DFT results

HSE06 ΔSCF on r2SCAN+rVV10 geometries predicts that a Cl atom (bonded to Si of the surface) of reacted ClF3 (split into Cl (on Si) and 3 × F (on Si)) on Si(100)(2×1) with 0.5 ML NH2 and 0.5 ML H paired on each dimer, with NH2 confined to one side of the row (adsorbed at an areal density of 0.85/nm²) (remark: not checked against measurements; other products may be lower) has a Cl 2p3/2 XPS peak shift in binding energy, referenced to Cl with 3 bonded F neighbours in ClF3 vapour of -9.01 eV. r2SCAN on r2SCAN+rVV10 geometries predicts that an O atom (in C2F3O2; bonded to C; accepting 2 H bonds from O) of reacted CF3COOH (split into C2F3O2 (on Al) and H (on O)) on amorphous Al2O3 surface at a coverage of 7.2 OH per nm² (adsorbed at an areal density of 0.90/nm²) (remark: one small patch, and a learned potential made the glass; the surface is metastable, as it has a lower form; other products may be lower) has a net Bader charge of the oxygen atom in the ground state of -1.23 e, a Bader charge on O in the core-hole state, including the charge of the hole of -0.69 e and a number of electrons gained by the adsorbate on core-hole formation from Bader analysis, which overestimates the charge transfer of 0.13. r2SCAN meta-GGA gives an H atom (neighbours Zn at 1.68 Å (which has 3 O), In at 1.90 Å (5 O); nearest O at 2.69 and 2.79 Å) at interstitial H (charge -1; as H on metal; nearest metals Zn at 1.7 Å, In at 1.9 Å, In at 3.4 Å, Zn at 3.5 Å and Ga at 3.5 Å) in InGaZnO4 in a low-density amorphous state at 4.75 g/cm³ (remark: such values missed their lab check, which had only other elements; a learned potential made the glass; usually not the lowest form at this charge; includes a lasting rearrangement of the glass) a nuclear quadrupole coupling constant C_Q of ²H of 0.055 MHz and an EFG asymmetry parameter η of 0.48. DD-PBE0 gives interstitial H in amorphous In-Ga oxide (In:Ga = 3:1) (180-atom sample no. 4) (remark: a learned potential made the glass; the activation energy is too high, to judge by measurements) a migration energy for long-range transport measured from the global-minimum site, charge state +1 of 1.15 eV. r2SCAN+rVV10 gives the reaction O-Si(nPr)Cl2* + H → O-Si(nPr)Cl* + HCl (ligand's removal by a hydrogen atom; following O-H* + Si(nPr)Cl3 → O-Si(nPr)Cl2* + HCl; the grafted Si is bonded to one O of the surface) on α-cristobalite SiO2(101) with 4.9 single silanols per nm² (1.63 nm² cell) a ZPE correction to the activation barrier, relative to the adsorbed state of 0.05 eV, a ΔZPE of the transition state relative to the separated reactants of 0.07 eV, a zero-point energy correction to the adsorption energy before reaction of 0.02 eV and a zero-point energy correction to the reaction energy from the separated reactants to the separated products of 0.12 eV. HSE06 hybrid DFT predicts that free-standing 2H-WS2 monolayer with Sc at the W site (remark: not checked against measurements) has an E_form (neutral, hcp Sc and bcc W references) of 0.39 eV. harmonic transition-state theory on optB88-vdW//rev-vdW-DF2 gives the reaction CH2CHCHC* → CHCHCHC* + H* on Si-terminated ZrSi2(021) (axes c < a < b) (remark: the same calculation in rev-vdW-DF2 missed its lab check on barriers) a log10 of the forward rate constant in s⁻¹ at 200 °C of 3.4, a log10 of the forward rate constant in s⁻¹ at 300 °C of 5.0, a log10 of the forward rate constant in s⁻¹ at 400 °C of 6.2 and a 300 °C reverse rate constant per site at unit coverages, log10(k/s⁻¹) of 4.5. HISS predicts that an interstitial Ti atom in β-silicon nitride (μ_tot(q = +1) = 3 μB, μ_tot(q = 0) = 2 μB) (remark: one charge is never the lowest (negative U); such values missed their lab check) has an emission FWHM at 0 K for hole capture in charge state 0 of 0.61 eV.